Computed values

Sn$_{3}$PbBa$_{2}$O$_{9}$ (No. 123) by SevenNet-0 (machine-learned potential) -> lowest ω$_{opt}$(Γ) (< 0 if imaginary) -84.82 cm⁻¹